DFT results

tetragonal PbHgLi₂O₄ (I-42m) by HSE06 hybrid DFT -> mean atomic volume 13.5 Å^3/atom
orthorhombic InS (Pnnm), under biaxial strain of +0.5% in the (100) plane by r2SCAN meta-GGA -> longest S–X distance (X = first-shell neighbor) 2.563 Å, ε⊥ (normal to the (100) plane) -1.149 %
BeCuGaSe3 (Cm) by DFT-LDA -> conduction-band effective mass 0.09 m₀
tetragonal Ga₅MoSc₂ (I4mm) by DFT (PBEsol) -> DOS near EF (about ±0.2 eV) 0.427 states/eV per atom, isotropic shear modulus μ (Hill approximation) 43.96 GPa, modulus of elasticity (Hill average) 116.7 GPa, elastic tensor component C11 143.5 GPa, elastic tensor component C12 108.7 GPa, elastic tensor component C13 79.98 GPa
Ti6WO12 (R-3) by r²SCAN+D3(BJ) -> mean atomic volume 10.2 Å^3/atom
trigonal V₂W₄CN₅ (P3m1) by DFT (PBEsol) (remark: without LO-TO splitting) -> highest Γ-point phonon frequency 772 cm-1
hexagonal NiCoP (P-62m), in the unit cell of RhNiP by HSE06 hybrid DFT -> DOS near EF (about ±0.2 eV) 0.210 states/eV per atom, spin polarization P close to the Fermi level 68.22 %, highest spin magnetic moment among all atomic sites 1.778 Bohr magnetons
Zr3S3Se2Te (Cm), -1.5% biaxial strain in the (001) plane by r²SCAN+D3(BJ) -> DOS near EF (about ±0.2 eV) 0.084 states/eV per atom, total energy per atom referenced to zero strain 5.130 meV per atom, average of the two in-plane principal stresses (tension taken as positive) -2.093 GPa
monoclinic GaIn₃NSb₃ (Pm) by r2SCAN meta-GGA -> crystallographic density Dx 5.909 g/cm^3, mean nearest-neighbour distance 2.437 Å, lattice constant a 7.302 Å, lattice constant b 4.259 Å, c-axis lattice parameter 7.579 Å, β angle of the conventional unit cell 108.9 deg
rhombohedral Cd₂KBO₃BrCl (R3), in the unit cell of RbCd₂BO₃BrCl by HSE06 hybrid DFT (remark: without LO-TO splitting) -> highest Γ-point phonon frequency 1252 cm-1
tetragonal ordered Zr₀.₅Ti₀.₅PtSi (P-4m2), under biaxial strain of -1.6% in the (100) plane by DFT (PBEsol) -> total energy per atom referenced to zero strain 8.722 meV per atom, average of the two in-plane principal stresses (tension taken as positive) -5.077 GPa
Ni2SiO4 (Fd-3m) by DD-r²SCANH -> magnetization M 0.57 μB/atom